DFT results

When Al on Ga's site with added F near the interface of amorphous SiO2 on amorphous InGaZnO4 (model 2) (4.1 Å deep in a-InGaZnO4, measured from interface 1) is calculated with TASK (remark: one site in one model; one charge is only metastable; the glass itself may hold the carrier; includes a wider rearrangement of the stack; involves a charge at which the stack's own anions bond to each other; the same calculation in HSE06 missed its lab check), the (+1/-1) charge transition level above the a-InGaZnO4 VBM is -0.09 eV.
When W on Ga's site near the interface of amorphous Al2O3 on amorphous InGaZnO4 (0.6 Å into the amorphous InGaZnO4 from interface 2, at a site bonded to 5 O) is calculated with TASK (remark: one site in one model; one charge is only metastable; the glass itself may hold the carrier; not converged with the cell's size), the (+1/0) charge transition level above the a-InGaZnO4 VBM is 2.61 eV.
When defect complex of W_Ga and H near the interface of amorphous HfO2 on amorphous InGaZnO4 (1.4 Å deep in a-InGaZnO4, measured from interface 1) is calculated with HISS (remark: one site in one model; a metastable level in HSE06; the glass itself may hold the carrier; includes a wider rearrangement of the stack; not checked against measurements), the (+3/+2) charge transition level above the a-InGaZnO4 VBM is 3.14 eV.